Compound	Space group	Case	Functional	Remark	Result
beta-Si₃N₄	P6₃/m	Pt(Si) defect, q = -4, Pt displaced from the lattice site after relaxation	r²SCAN	-	on-site force constant of Pt (softest direction) 9.0 eV/Å²; on-site force constant of Pt (intermediate direction) 18.5 eV/Å²; on-site force constant of Pt (stiffest direction) 36.9 eV/Å²
zinc indium gallium oxide (ZnInGaO₄)	R3m	Pt(Zn) defect, ordered cell, defect charge +2, 2S = 2	HSE	its small supercell probably lowers the symmetry	on-site force constant of Pt (softest direction) 17.0 eV/Å²; on-site force constant of Pt (intermediate direction) 19.6 eV/Å²; on-site force constant of Pt (stiffest direction) 35.2 eV/Å²
4H-SiC	-	Pt(Si) defect, 4H host, defect with net charge +2 on the hexagonal silicon lattice site	r²SCAN	-	on-site force constant of Pt (in any direction) 19.5 eV/Å²
diamond cubic Si	Fd3̄m	Ptᵢ defect, neutral charge state	HSE	from a small supercell, whose images affect the defect strongly; rough, as an atom is too loosely held to be harmonic	on-site force constant of Pt (softest direction) 0.8 eV/Å²; on-site force constant of Pt (intermediate direction) 11.0 eV/Å²; on-site force constant of Pt (stiffest direction) 11.0 eV/Å²